Simulation summary

According to r2SCAN ΔSCF on r2SCAN+rVV10 geometries, a C atom (in C5H5Co; bonded to H, 2 C and Co; one of 5 alike) of the adsorbed product of the step Co(C5H5)(CO)* → Co(C5H5)* + CO* (earlier: CoCp(CO)2 dissociates at its bond to CO) on adsorbate-free W (110) facet (coverage 0.88 per nm²) (remark: not checked against measurements; the product may have lower forms) has a core-level C 1s binding-energy shift (relative to C bonded to H, 2 C and Co in gaseous CoCp(CO)2, after adding the adsorbate-free surface's work function) of -1.79 eV, an initial-state part of the C 1s shift (relative to C bonded to H, 2 C and Co in gaseous CoCp(CO)2, after adding the adsorbate-free surface's work function) of 0.40 eV and a final-state (screening) part of the C 1s shift (relative to C bonded to H, 2 C and Co in gaseous CoCp(CO)2, after adding the adsorbate-free surface's work function) of -2.19 eV.

At the r2SCAN ΔSCF on r2SCAN+rVV10 geometries level, a C atom (bonded to 3 F and C; one of 2 alike) of intact adsorbed hexafluoroacetylacetone (enol) on TiN(100) (clean surface) (coverage 0.86 per nm²) (remark: not checked against measurements; at best metastable, as a reacted form is lower) shows a core-level C 1s binding-energy shift (relative to C bonded to 3 F and C in gaseous Hhfac, a mean over 2 such atoms, after adding the adsorbate-free surface's work function) of -4.01 eV, an initial-state part of the C 1s shift (relative to C bonded to 3 F and C in gaseous Hhfac, a mean over 2 such atoms, after adding the adsorbate-free surface's work function) of -1.93 eV and a final-state (screening) part of the C 1s shift (relative to C bonded to 3 F and C in gaseous Hhfac, a mean over 2 such atoms, after adding the adsorbate-free surface's work function) of -2.08 eV.